With transition-state theory on optB88-vdW//r2SCAN+rVV10, we obtain for bis(ethylcyclopentadienyl)ruthenium adsorbed on a full inhibitor layer of butyltrihydroxysilane (bound by Si(nBu)(OH)3 + H* → SiC4H11O2* + H2O; 2.8 per nm²) on amorphous SiO$_2$ with 4.1 OH/nm² (1.45 nm² surface unit cell, gas-phase pressure of 10 Pa) (remark: not checked against measurements; one patch of a glass that a learned potential made; the slab has a lower form; with estimated vibrations) a log10 of the equilibrium fractional coverage by the intact molecule, ignoring reactions (250 °C) of -3.5. Calculations on MoCl5 adsorbed on a full inhibitor layer of 1,2,4-triazole (bound by triazole → C2H3N3*; 2.7 per nm²) on bare W(110) (1.48 nm² cell, gas at 10 Pa) with transition-state theory on rev-vdW-DF2//r2SCAN+rVV10 (remark: not checked against measurements; the inhibitors move aside, over an unknown barrier; with estimated vibrations) yield a log10 of the equilibrium fractional coverage by the intact molecule, ignoring reactions (400 °C) of 0.0.